Compound & Symmetry & Theory & Remark & Lowest optical phonon at the zone centre (negative if imaginary) [cm⁻¹] \\
\hline
monoclinic Bi2Sb2Se3Te3 & Cm & PET-MAD-S 1.6 (machine-learned potential) & - & 31.41 \\
CdMnTe2 & P3m1 & MACE-MPA-0 (machine-learned potential) & not the ground state & 33.33 \\
tetragonal PdAuCu2Sn2 & I4mm & PET-OMAD-S (machine-learned potential) & - & 49.79 \\
tetragonal BaFeCoAs2 & I-4m2 & MACE-MPA-0 (machine-learned potential) & - & 97.21 \\
rhombohedral MgCd4Se5 & R3m & PBE & - & 24.06 \\
Na2LiCo3O6 & C2/m & PBE & - & 122.1 \\
TaNb2CN2 & Imm2 & PET-MAD-S 1.6 (machine-learned potential) & - & 24.05 \\
rhombohedral In4AlAs5 & R3m & PBE & - & 31.88 \\
tetragonal Ba4BiSb & I4mm & PET-MAD-S 1.6 (machine-learned potential) & - & 46.70 \\
KTiPBr & R3m & PET-OMat-S (machine-learned potential) & - & 72.55 \\
monoclinic NiBi2 & C2/m & PBE & - & 55.20 \\
trigonal ZrNb3C2N2 & P3m1 & PET-OMat-S (machine-learned potential) & - & 99.57 \\
PtPd2Hg & C2/m & MACE-MPA-0 (machine-learned potential) & - & 74.00 \\
hexagonal Ta5NbN6 & P-62m & PET-OMat-S (machine-learned potential) & - & 152.2 \\
ZrMoIr2Si2 & Pmc21 & PBEsol & - & 88.62 \\
trigonal CdHgSTe & P3m1 & Stillinger-Weber (force field) & - & 60.08 \\
Ti2MnCo & P4/mmm & PBE & - & 144.6 \\
rhombohedral Fe5Ni & R-3m & MACE-MPA-0 (machine-learned potential) & - & 69.05 \\
monoclinic Pb6S5Se & C2/m & PET-OMat-S (machine-learned potential) & - & 23.33 \\
rhombohedral Pt3Pd2 & R-3m & EAM (force field) & - & 43.15 \\
orthorhombic WMoSe2Te2 & Pmn21 & PET-OMat-S+D3(BJ) (machine-learned potential) & - & 21.07 \\
TaNbCS & Imm2 & MACE-MPA-0 (machine-learned potential) & - & 93.73 \\
trigonal InBP2 & P3m1 & PBE & - & 80.62 \\
trigonal Si3Ge2Sn & P3m1 & PBEsol & - & 50.94 \\